A substitutional molybdenum impurity at the boron site (MoB) in zinc-blende BAs (zero net charge, N↑ − N↓ = 1) was studied in HSE06 (partly with r2SCAN force constants) + T-matrix and Boltzmann transport (remark: the same calculation in r2SCAN missed its lab check; leaves out scattering by the defect's spin or reorientation; rough, as its electronic state depends on the k-points), where its lattice thermal conductivity at 300 K for a defect concentration of 1 × 10¹⁷ cm⁻³ equals 1580 W/mK, its lattice component of the thermal conductivity at 300 K with 1 × 10¹⁸ defects per cm³ equals 1260 W/mK, its phonon contribution to the thermal conductivity at 300 K with 1 × 10¹⁹ defects per cm³ equals 506 W/mK, its lattice thermal conductivity κ_L (300 K, 1e20 defects/cm³) equals 127 W/mK and its phonon thermal conductivity at 300 K and a defect density of 1 × 10²¹ cm⁻³ equals 38.8 W/mK.
Interstitial Al in beta-Ga2O3 (space group C2/m) (charge +3, no free-carrier scattering, 1e20 defects/cm³, averaged over directions) was studied in HSE06 (partly with r2SCAN force constants) + T-matrix and Boltzmann transport (remark: the same calculation in r2SCAN missed its lab check on dopants that give free carriers; the defect's scattering is probably a little low), where its κ_L (300 K, massless defect, IFC perturbation only) equals 11.2 W/mK.
Within HSE06 (partly with r2SCAN force constants) + T-matrix and Boltzmann transport, a substitutional selenium impurity at the nitrogen site (SeN) in β-Si₃N₄ (space group P6₃/m) (N site at Wyckoff 2c (3-fold axis), q = -1, without phonon–carrier scattering, defect density 1e20 cm⁻³) (remark: the same calculation in r2SCAN missed its lab check on dopants that give free carriers; the defect's scattering is probably a little low; may not be converged in the phonon mesh; this method makes the pure crystal's conductivity far too high) is found to have a κ_lat perpendicular to c at 300 K of 58.2 W/mK and a κ_L ∥ c at 300 K of 104 W/mK.
A substitutional rhenium impurity at the carbon site (ReC) in 4H-SiC (4H, C k site, charge state +1, 2 unpaired electrons, off-site Re, free-carrier scattering neglected, directionally averaged) was studied in PBEsol (partly with r2SCAN force constants) + T-matrix and Boltzmann transport (remark: the same calculation in r2SCAN missed its lab check on dopants that give free carriers; the defect's scattering is probably a little low; leaves out scattering by the defect's spin or reorientation; from a small supercell, whose images affect the defect strongly), where its lattice thermal conductivity at 300 K for a defect concentration of 1 × 10¹⁷ cm⁻³ equals 417 W/mK, its lattice component of the thermal conductivity at 300 K with 1 × 10¹⁸ defects per cm³ equals 373 W/mK, its phonon contribution to the thermal conductivity at 300 K with 1 × 10¹⁹ defects per cm³ equals 256 W/mK and its lattice thermal conductivity κ_L (300 K, 1e20 defects/cm³) equals 101 W/mK.
Te on C's site in C (space group Fd-3m) (charge +1, 1 unpaired electron, no free-carrier scattering, 1e20 defects/cm³) was studied in r2SCAN + T-matrix and Boltzmann transport (remark: this method missed its lab check on dopants that give free carriers; leaves out scattering by the defect's spin or reorientation), where its κ_lat at 300 K with boundary scattering (L = 20 nm) equals 57.9 W/mK, its κ_lat at 300 K with boundary scattering (L = 100 nm) equals 138 W/mK and its κ_lat at 300 K with boundary scattering (L = 1000 nm) equals 221 W/mK.
Within r2SCAN + T-matrix and Boltzmann transport, N on O's site in wurtzite ZnO (space group P63mc) (neutral, 1 unpaired electron, 1e20 defects/cm³, averaged over directions) (remark: this method missed its lab check; leaves out scattering by the defect's spin or reorientation; the change in the bonds probably reaches beyond the atoms calculated) is found to have a κ_lat at 300 K with boundary scattering (L = 20 nm) of 10.4 W/mK, a κ_lat at 300 K with boundary scattering (L = 100 nm) of 20.1 W/mK and a κ_lat at 300 K with boundary scattering (L = 1000 nm) of 31.9 W/mK.
A substitutional cobalt impurity at the tin site (CoSn) in rutile SnO₂ (charge state q = 0, spin S = 1/2, defect density 1×10²⁰ cm⁻³) was studied in HSE06 (partly with r2SCAN force constants) + T-matrix and Boltzmann transport (remark: the same calculation in r2SCAN missed its lab check; leaves out scattering by the defect's spin or reorientation), where its κ_lat perpendicular to c at 300 K equals 35.1 W/mK and its κ_L ∥ c at 300 K equals 50.1 W/mK.
Within r2SCAN + T-matrix and Boltzmann transport, a substitutional iron impurity at the hafnium site (FeHf) in baddeleyite-type HfO₂ (charge state -2, 4 unpaired electrons, free-carrier scattering neglected, defect concentration 1 × 10²⁰ cm⁻³, directionally averaged) (remark: this method missed its lab check on dopants that give free carriers; the defect's scattering is probably a little low; leaves out scattering by the defect's spin or reorientation; the host's anharmonic force constants fit less well than usual) is found to have a LTC at 300 K with the defect modelled solely by changes in interatomic force constants of 10.2 W/mK.
A substitutional zinc impurity at the indium site (ZnIn) in bixbyite In₂O₃ (C2-symmetric In site, charge +3, 2 unpaired electrons, free-carrier scattering excluded) was studied in HSE06 (partly with r2SCAN force constants) + T-matrix and Boltzmann transport (remark: the same calculation in r2SCAN missed its lab check on dopants that give free carriers; the defect's scattering is probably a little low; leaves out scattering by the defect's spin or reorientation; rough, as it's largely extrapolated to long waves; rough, as an atom is too loosely held to be harmonic), where its phonon thermal conductivity at 300 K and a defect density of 1 × 10²¹ cm⁻³ equals 4.29 W/mK.
The iron interstitial (Feᵢ) in gallium nitride (GaN) (charge state +1, 3 unpaired electrons, free-carrier scattering neglected, defect concentration 1 × 10²⁰ cm⁻³, directionally averaged) was studied in PBEsol (partly with r2SCAN force constants) + T-matrix and Boltzmann transport (remark: the same calculation in r2SCAN missed its lab check on dopants that give free carriers; the defect's scattering is probably a little low; leaves out scattering by the defect's spin or reorientation), where its κ_lat at 300 K with boundary scattering (L = 20 nm) equals 14.0 W/mK, its κ_lat at 300 K with boundary scattering (L = 100 nm) equals 27.3 W/mK and its κ_lat at 300 K with boundary scattering (L = 1000 nm) equals 48.2 W/mK.
Within HSE06 (partly with r2SCAN force constants) + T-matrix and Boltzmann transport, a substitutional phosphorus impurity at the indium site (PIn) in zinc indium gallium oxide (ZnInGaO₄) (space group R3m) (modeled as ordered, q = +2 defects at 1E20/cm³, no phonon scattering by electrons or holes) (remark: the same calculation in r2SCAN missed its lab check on dopants that give free carriers; the defect's scattering is probably a little low; the real, disordered material conducts heat much less well) is found to have a κ_L ∥ c at 300 K of 14.0 W/mK.
Within PBEsol (partly with r2SCAN force constants) + T-matrix and Boltzmann transport, a substitutional zirconium impurity at the indium site (ZrIn) in indium nitride (InN) (charge state +1, free-carrier scattering neglected, directionally averaged) (remark: the same calculation in r2SCAN missed its lab check on dopants that give free carriers; the defect's scattering is probably a little low; the host's gap nearly or wholly closes in this functional) is found to have a lattice thermal conductivity at 300 K for a defect concentration of 1 × 10¹⁷ cm⁻³ of 112 W/mK, a lattice component of the thermal conductivity at 300 K with 1 × 10¹⁸ defects per cm³ of 111 W/mK, a phonon contribution to the thermal conductivity at 300 K with 1 × 10¹⁹ defects per cm³ of 105 W/mK, a lattice thermal conductivity κ_L (300 K, 1e20 defects/cm³) of 79.8 W/mK and a phonon thermal conductivity at 300 K and a defect density of 1 × 10²¹ cm⁻³ of 39.1 W/mK.
Within r2SCAN + T-matrix and Boltzmann transport, a substitutional sulfur impurity at the oxygen site (SO) in sapphire (Al₂O₃) (q = +4, S relaxed off-site to a vacancy–interstitial-like geometry, no electron–phonon scattering, defect density 1e20 cm⁻³, isotropic average) (remark: this method missed its lab check on dopants that give free carriers) is found to have a phonon thermal conductivity at 300 K with the defect's mass mismatch but unchanged force constants of 38.3 W/mK.
The molybdenum interstitial (Moᵢ) in cubic BN (charge-neutral) was studied in HSE06 (partly with r2SCAN force constants) + T-matrix and Boltzmann transport (remark: the same calculation in r2SCAN missed its lab check; from a small supercell, whose images affect the defect strongly), where its lattice thermal conductivity at 300 K for a defect concentration of 1 × 10¹⁷ cm⁻³ equals 894 W/mK, its lattice component of the thermal conductivity at 300 K with 1 × 10¹⁸ defects per cm³ equals 816 W/mK, its phonon contribution to the thermal conductivity at 300 K with 1 × 10¹⁹ defects per cm³ equals 519 W/mK and its lattice thermal conductivity κ_L (300 K, 1e20 defects/cm³) equals 176 W/mK.
Within HSE06 (partly with r2SCAN force constants) + T-matrix and Boltzmann transport, the carbon interstitial (Cᵢ) in magnesium oxide (MgO) ([defect] = 1×10²⁰ cm⁻³, q = +4, ignoring scattering from mobile carriers) (remark: the same calculation in r2SCAN missed its lab check on dopants that give free carriers; the defect's scattering is probably a little low) is found to have a κ_L (300 K, massless defect, IFC perturbation only) of 33.5 W/mK.
Rh on Si's site in diamond cubic Si (space group Fd-3m) (charge -1, no free-carrier scattering) was studied in r2SCAN + T-matrix and Boltzmann transport (remark: this method missed its lab check on dopants that give free carriers; rough, as its electronic state depends on the k-points; its structure depends on the supercell's size), where its lattice thermal conductivity at 300 K for a defect concentration of 1 × 10¹⁷ cm⁻³ equals 162 W/mK, its lattice component of the thermal conductivity at 300 K with 1 × 10¹⁸ defects per cm³ equals 148 W/mK, its phonon contribution to the thermal conductivity at 300 K with 1 × 10¹⁹ defects per cm³ equals 106 W/mK and its lattice thermal conductivity κ_L (300 K, 1e20 defects/cm³) equals 46.4 W/mK.
Within HSE06 (partly with r2SCAN force constants) + T-matrix and Boltzmann transport, Zr on Al's site in wurtzite AlN (space group P63mc) (charge -1, 2 unpaired electrons, no free-carrier scattering, 1e20 defects/cm³, averaged over directions) (remark: the same calculation in r2SCAN missed its lab check on dopants that give free carriers; the defect's scattering is probably a little low; leaves out scattering by the defect's spin or reorientation; from a small supercell, whose images affect the defect strongly) is found to have a κ_lat at 300 K with boundary scattering (L = 20 nm) of 25.6 W/mK, a κ_lat at 300 K with boundary scattering (L = 100 nm) of 47.4 W/mK and a κ_lat at 300 K with boundary scattering (L = 1000 nm) of 70.7 W/mK.
Within HSE06 (partly with r2SCAN force constants) + T-matrix and Boltzmann transport, the arsenic interstitial (Asᵢ) in cubic BP ([defect] = 1×10²⁰ cm⁻³, q = +1, ignoring scattering from mobile carriers) (remark: the same calculation in r2SCAN missed its lab check on dopants that give free carriers; from a small supercell, whose images affect the defect strongly) is found to have a κ_lat at 300 K with boundary scattering (L = 20 nm) of 25.1 W/mK, a κ_lat at 300 K with boundary scattering (L = 100 nm) of 49.4 W/mK and a κ_lat at 300 K with boundary scattering (L = 1000 nm) of 71.8 W/mK.
The nitrogen interstitial (Nᵢ) in zinc-blende Ge₀.₅Si₀.₅ (space group F-43m) (ordered host, defect in charge state +1, excluding free-carrier scattering) was studied in HSE06 (partly with r2SCAN force constants) + T-matrix and Boltzmann transport (remark: the same calculation in r2SCAN missed its lab check on dopants that give free carriers; rough, as its electronic state depends on the k-points; the real, disordered material conducts heat much less well), where its lattice thermal conductivity at 300 K for a defect concentration of 1 × 10¹⁷ cm⁻³ equals 131 W/mK, its lattice component of the thermal conductivity at 300 K with 1 × 10¹⁸ defects per cm³ equals 122 W/mK, its phonon contribution to the thermal conductivity at 300 K with 1 × 10¹⁹ defects per cm³ equals 92.0 W/mK, its lattice thermal conductivity κ_L (300 K, 1e20 defects/cm³) equals 43.0 W/mK and its phonon thermal conductivity at 300 K and a defect density of 1 × 10²¹ cm⁻³ equals 15.5 W/mK.
The carbon interstitial (Cᵢ) in gallium phosphide (GaP) (charge state +1, 1 unpaired electron, free-carrier scattering neglected, defect concentration 1 × 10²⁰ cm⁻³) was studied in HSE06 (partly with r2SCAN force constants) + T-matrix and Boltzmann transport (remark: the same calculation in r2SCAN missed its lab check on dopants that give free carriers; the defect's scattering is probably a little low; leaves out scattering by the defect's spin or reorientation; from a small supercell, whose images affect the defect strongly), where its κ_lat at 300 K with boundary scattering (L = 20 nm) equals 6.27 W/mK, its κ_lat at 300 K with boundary scattering (L = 100 nm) equals 12.5 W/mK and its κ_lat at 300 K with boundary scattering (L = 1000 nm) equals 21.8 W/mK.
Within PBEsol (partly with r2SCAN force constants) + T-matrix and Boltzmann transport, a substitutional iridium impurity at the gallium site (IrGa) in gallium arsenide (GaAs) (charge state +1, 1 unpaired electron, free-carrier scattering neglected, defect concentration 1 × 10²⁰ cm⁻³) (remark: the same calculation in r2SCAN missed its lab check on dopants that give free carriers; the defect's scattering is probably a little low; leaves out scattering by the defect's spin or reorientation; rough, as its electronic state depends on the k-points) is found to have a LTC at 300 K with the defect modelled solely by changes in interatomic force constants of 16.6 W/mK.
Within r2SCAN + T-matrix and Boltzmann transport, a substitutional silicon impurity at the zinc site (SiZn) in zinc selenide (ZnSe) ([defect] = 1×10²⁰ cm⁻³, q = +2, ignoring scattering from mobile carriers) (remark: this method missed its lab check on dopants that give free carriers; the defect's scattering is probably a little low) is found to have a κ_lat at 300 K with boundary scattering (L = 20 nm) of 3.26 W/mK, a κ_lat at 300 K with boundary scattering (L = 100 nm) of 6.11 W/mK and a κ_lat at 300 K with boundary scattering (L = 1000 nm) of 10.3 W/mK.
A substitutional gallium impurity at the beryllium site (GaBe) in wurtzite BeO (space group P6₃mc) (charge state -1, free-carrier scattering neglected, directionally averaged) was studied in PBEsol (partly with r2SCAN force constants) + T-matrix and Boltzmann transport (remark: the same calculation in r2SCAN missed its lab check on dopants that give free carriers; the defect's scattering is probably a little low), where its lattice thermal conductivity at 300 K for a defect concentration of 1 × 10¹⁷ cm⁻³ equals 370 W/mK, its lattice component of the thermal conductivity at 300 K with 1 × 10¹⁸ defects per cm³ equals 359 W/mK, its phonon contribution to the thermal conductivity at 300 K with 1 × 10¹⁹ defects per cm³ equals 288 W/mK, its lattice thermal conductivity κ_L (300 K, 1e20 defects/cm³) equals 115 W/mK and its phonon thermal conductivity at 300 K and a defect density of 1 × 10²¹ cm⁻³ equals 27.4 W/mK.
The boron interstitial (Bᵢ) in indium arsenide (InAs) (q = +1, without phonon-carrier scattering) was studied in r2SCAN + T-matrix and Boltzmann transport (remark: this method missed its lab check on dopants that give free carriers; the defect's scattering is probably a little low; the host's gap nearly or wholly closes in this functional), where its lattice thermal conductivity at 300 K for a defect concentration of 1 × 10¹⁷ cm⁻³ equals 24.0 W/mK, its lattice component of the thermal conductivity at 300 K with 1 × 10¹⁸ defects per cm³ equals 23.0 W/mK, its phonon contribution to the thermal conductivity at 300 K with 1 × 10¹⁹ defects per cm³ equals 18.1 W/mK, its lattice thermal conductivity κ_L (300 K, 1e20 defects/cm³) equals 10.4 W/mK and its phonon thermal conductivity at 300 K and a defect density of 1 × 10²¹ cm⁻³ equals 4.77 W/mK.